DFT results

HSE06 run on monoclinic hafnium oxide (space group #14), carbon substituting for oxygen next to yttrium substituting for hafnium finished: binding energy E_b (energy cost of separating the pair) for Fermi energy at mid-gap = 1.08 eV, binding energy E_b (energy cost of separating the pair) for Fermi energy at the conduction band edge = -0.92 eV, binding energy E_b (energy cost of separating the pair) for neutral defects = 3.20 eV
PBE0 run on monoclinic zirconia, carbon substituting for oxygen next to titanium substituting for zirconium finished: binding energy E_b (energy cost of separating the pair) for C_O•• + Ti_Zr× ⇌ (C_O–Ti_Zr)•• = 1.63 eV, binding energy E_b (energy cost of separating the pair) for C_O′′ + Ti_Zr× ⇌ (C_O–Ti_Zr)′′ = 0.54 eV